non-crystalline In-Ga oxide of metal composition In:Ga = 1:5, Ga atom (neighbours O at 1.83, 1.86, 2.02 and 2.10 Å; nearest metal Ga at 2.97 Å; 3.67 Å from the defect) at an O vacancy (charge +1; the missing O was bonded to 3 Ga; nearest metals Ga at 1.8 Å, Ga at 1.8 Å, Ga at 2.0 Å, Ga at 3.3 Å and Ga at 3.5 Å)
functional: LAK on r2SCAN geometries
remark: a learned potential made the glass; this form is never the stable one in HSE06
s-channel spin population in the atom's projector augmented-wave sphere: 0.009 electrons
α minus β p-electron population in the atom's PAW sphere: 0.007 electrons
d spin density integrated over the atom's PAW sphere: 0.001 electrons

tetragonal (P42/nmc) HfO$_{2}$:Y with Y at a cation-site fraction of 18.8% and compensating V_O at an O-site fraction of 4.69%, cell and ions relaxed to zero stress, single Hf$_{26}$Y$_{6}$O$_{61}$ SQS cell
functional: r2SCAN+rVV10
remark: not checked against measurements; the tetragonal cell is distorted, and is tetragonal only on average; nearer to cubic than to tetragonal
mean high-frequency relative permittivity: 4.58

a-InGaZnO$_{4}$ (cooling rate 270 K/ps), O atom (bonded to 2 Ga and 1 Zn; 2.60 Å from the defect) at interstitial H (charge -1; as H on metal; nearest metals Zn at 1.7 Å, In at 1.9 Å, Zn at 2.6 Å, Ga at 2.8 Å and Ga at 3.0 Å)
functional: HSE06 on r2SCAN geometries
remark: such values missed their lab check; a learned potential made the glass; usually not the lowest form at this charge
¹⁷O C_Q: 5.86 MHz

reactant complex of the gas-phase ligand exchange IrCp(CO)2 + Al(CH3)3 → Ir(CH3)(CO)2 + Al(CH3)2Cp, spin-zero state
functional: ωB97X-D3(BJ)
entropy minus the summed entropies of the isolated reactants, all at 1 bar and 298 K: -192.3 J/(mol K)
Ir–Al bond length (additional bond between the reactants): 2.73 angstrom
Mayer bond order of the extra iridium–aluminum bond connecting the two reactant fragments: 0.33
net Hirshfeld charge on the first reactant moiety: 0.39 e

EI fragmentation Al(SiH$_{3}$)$_{2}$ + e⁻ → [SiH$_{3}$]⁺ + Al(SiH$_{3}$) + 2e⁻ (gas phase)
functional: CCSD(T)//ωB97X-D3(BJ)
remark: not checked against measurements
0 K thermochemical threshold energy: 9.72 eV

elementary step SiH$_{3}$CH$_{2}$CHCH$_{2}$* → CH$_{2}$CHCH$_{2}$* + SiH$_{3}$* on Ni-terminated δ-phase Ni$_{2}$Si(100) (b < a < c setting)
functional: optB88-vdW//rev-vdW-DF2
remark: not checked against measurements
reaction energy with each species adsorbed separately: -0.08 eV

α-Al2O3 in R-3c, Os on Al's site, net spin 1 μB at charge -2 and 0 μB at charge -3
functional: DD-r2SCAN
remark: one charge is never the lowest (negative U); a lower electronic state was found; one vibration describes it poorly; such values missed their lab check
S (q = -2, from the q = -3 geometry): 71
ħΩ (charge -2, -2/-3 configuration coordinate): 40 meV
S (q = -3, from the q = -2 geometry): 58
ħΩ (charge -3, -2/-3 configuration coordinate): 49 meV

cubic Ge in Fd$\bar{3}$m, cubic, Au_i at the (111) ESF, q = +1, with respect to the lowest-energy site in the bulk
functional: r2SCAN (VASP)
remark: not checked against measurements; the reference site may not be converged
relative energy of the site adjacent to 4 germanium atoms at a distance of 10.2 Å from the middle of the fault: 0.255 eV
relative energy of the site adjacent to 6 germanium atoms at a distance of 11.5 Å from the middle of the fault: 0.021 eV

atomic O adsorbed on bare zinc-blende ZnS(110), coverage 0.82 per nm²
functional: HSE06-D3//r2SCAN+rVV10
remark: the same calculation in r2SCAN+rVV10 missed its lab check; a bond of the surface opens
adsorption energy (negative if bound): -2.81 eV
adsorption energy relative to ½ O$_{2}$: -0.09 eV

Ni(tmeda)Cl$_{2}$* + AlH$_{3}$* → Ni(tmeda)Cl* + AlH$_{3}$Cl* on the Al/Ni-terminated NiAl(110) surface, tmeda: tetramethylethylenediamine
functional: optB88-vdW//rev-vdW-DF2
remark: this method puts whole depositions too far uphill
reaction energy with each species adsorbed separately: -1.43 eV

(100) TiO$_{2}$/GeO$_{2}$ SL (anatase), layers alternately 1 and 1 cation planes thick, unstressed cell, SG P21/m
functional: r2SCAN+rVV10
remark: not checked against measurements
normalized projection of the VBM onto O atoms: 0.97
fractional contribution of titanium to the conduction band edge: 0.98

3C-SiC in F$\bar{4}$3m, cubic, V$_\text{C}$–N$_\text{C}$ center, lowest formation energy configuration for each q
functional: r2SCAN meta-GGA
remark: not checked against measurements
Ω$_{rel}$ for q = +1 with E$_{F}$ at the valence-band maximum: -4.7 Å3
defect relaxation volume in charge state +1 at E$_{F}$ = E$_{CBM}$: -5.1 Å3
minimum dE_f/dε over defect orientations for biaxial tensile strain in the (001) plane, q = +1, E$_{F}$ at the VBM: -31 meV/%
maximum dE_f/dε over defect orientations for biaxial tensile strain in the (001) plane, q = +1, E$_{F}$ at the VBM: 329 meV/%
dE_f/dε for uniaxial stress ∥ [110] (ε > 0 in tension, q = +1, E$_{F}$ = E$_{VBM}$, min. over orientations): -36 meV/%
maximum strain derivative of the defect formation energy over orientations, uniaxial tension along [110], charge state +1, Fermi level at the VBM: 184 meV/%